Simulation summary

HSE06 run on free-standing monolayer 2H-WSe2 with C replacing Se next to a vacancy of Se in the opposite Se plane (remark: a lower bound, as the guest's own compounds aren't counted; not checked against measurements) finished: charge-neutral formation energy, W-rich limit, C from graphite = 2.97 eV, charge-neutral formation energy, Se-rich limit, C from graphite = 4.91 eV
rev-vdW-DF2 run on free-standing 2H-MoS2 monolayer with an adsorbed Al atom (remark: depends on the cell's size; a carrier spreads over the cell; not checked against measurements) finished: E_form (neutral, fcc Al reference) = 1.75 eV
rev-vdW-DF2 run on Te substituting for Se in free-standing monolayer 1T-ZrSe2 (remark: not checked against measurements) finished: formation enthalpy of the neutral defect relative to solid Te and solid Se = 0.77 eV
HSE06 run on Y_W in free-standing monolayer 2H-WS2 (remark: not checked against measurements) finished: zero-charge defect formation energy, elemental metal reservoirs hcp Y and bcc W = 1.12 eV
HSE06 run on Nb_Mo–V_Te complex in free-standing monolayer 2H-MoTe2 (remark: not checked against measurements) finished: formation energy when neutral (from bcc Nb, bcc Mo and solid Te) = 1.86 eV
HSE06 run on substitutional defect Ag_In in an unsupported InSe sheet one monolayer thick (remark: a lower bound, as the guest's own compounds aren't counted; not checked against measurements) finished: ΔE_f, neutral charge state, In-rich, Ag supplied by fcc Ag = 1.69 eV, ΔE_f, neutral charge state, Se-rich, Ag supplied by fcc Ag = 0.40 eV
rev-vdW-DF2 run on coplanar Se vacancy pair on neighbouring sites in free-standing 1T-HfSe2 monolayer (remark: depends on the cell's size; not checked against measurements) finished: neutral-state formation energy with the Se chemical potential set to elemental solid Se = 5.70 eV, formation energy at q = 0 under hafnium-rich conditions = 1.87 eV, formation energy at q = 0 under selenium-rich conditions = 5.70 eV
HSE06 run on Re substituting for Hf in free-standing monolayer 1T-HfS2 (remark: a hybrid suits the metal reservoir poorly; a lower bound, as the guest's own compounds aren't counted; not checked against measurements) finished: uncharged-defect formation energy (Hf-rich, μ_Re from bulk hcp Re) = 4.63 eV, uncharged-defect formation energy (S-rich, μ_Re from bulk hcp Re) = -0.68 eV
HSE06 run on adatom of S on free-standing puckered monolayer SnS (remark: not checked against measurements) finished: formation energy of the neutral defect relative to α-S = 0.28 eV, formation energy at q = 0 under tin-rich conditions = 1.09 eV, formation energy at q = 0 under sulfur-rich conditions = 0.28 eV
rev-vdW-DF2 run on interstitial S inside the layer in free-standing monolayer MoSSe (Janus 2H) (remark: the same atoms are lower as another defect; not checked against measurements) finished: formation energy of the neutral defect relative to α-S = 4.67 eV
rev-vdW-DF2 run on single O2-for-Se substitution in freestanding 1L GaSe (remark: a lower bound, as the guest's own compounds aren't counted; not checked against measurements) finished: E_f (q = 0, Ga-rich, μ_O from O2 gas) = -4.91 eV, E_f (q = 0, Se-rich, μ_O from O2 gas) = -3.85 eV
HSE06 run on in-layer H interstitial defect in free-standing ML 2H-MoSe2 (remark: not checked against measurements) finished: formation energy of the neutral defect relative to gas-phase H2 = 1.29 eV
HSE06 run on B on S's site in free-standing monolayer 1T-SnS2 (remark: the same atoms are lower as another defect; not checked against measurements) finished: formation energy when neutral (from α-B and α-S) = 4.86 eV
r²SCAN+rVV10 run on C on Te's site in free-standing monolayer GaTe (remark: not checked against measurements) finished: formation energy when neutral (from graphite and solid Te) = 3.94 eV
HSE06 run on O substituting for S in free-standing monolayer 1T-ZrS2 (remark: not checked against measurements) finished: formation energy of the neutral defect, referenced to O2 gas and α-S = -2.28 eV
r²SCAN+rVV10 run on Cd on Ga's site in free-standing monolayer GaS (remark: a lower bound, as the guest's own compounds aren't counted; not checked against measurements) finished: uncharged-defect formation energy (Ga-rich, μ_Cd from bulk hcp Cd) = 1.48 eV, uncharged-defect formation energy (S-rich, μ_Cd from bulk hcp Cd) = 0.01 eV